DFT results

compound & space group & case & theory & result \\
\hline
ZrICl & #156 & - & r²SCAN+rVV10 & volume 26 Å³ per atom \\
C15 TaV2 & #227 & - & PBEsol & formation energy -0.1 eV per atom \\
LiAg2CoF6 & #2 & - & r²SCAN+U & formation energy -1.9 eV per atom \\
Ca2AgH6 & #139 & - & r2SCAN & volume 10 Å³ per atom \\
Zr2Ta5In & #123 & - & PBEsol & magnetic moment 0.0 μB per atom \\
CsSiH3 & R3m & - & HSE06 & calculated band gap 3.3 eV \\
Li2SrGeO4 (lithium strontium germanate) & #121 & - & r2SCAN & bulk modulus 91 GPa \\
CeHg2O2F4 & #164 & - & r²SCAN+rVV10 & density 8.70 g/cm³; cohesive energy 4.02 eV/atom \\
PbGeTe2 & #160 & temperature: 300, doping: 19 & a constant relaxation time in r²SCAN & Seebeck coefficient with 10¹⁹ electrons per cm³ at 300 K from the bands alone -297 μV/K; Seebeck coefficient with 10¹⁹ holes per cm³ at 300 K from the bands alone 358 μV/K \\
K2Zn(CO3)2 & #81 & - & r2SCAN & volume 18 Å³ per atom \\
NbS2Cl2 & #12 & temperature: 300, bands: hse06, carriers: electrons, doping: 19 & phonons at Γ and the response to a field (r²SCAN+rVV10) & static permittivity, as AMSET was given it 6.4; polar phonon's effective energy 34 meV \\
AcCl3 (actinium(III) chloride) & #176 & - & Boltzmann equation in r²SCAN+rVV10 & mean lattice thermal conductivity in r2SCAN with dispersion forces at 300 K 2.68 W/(m K) \\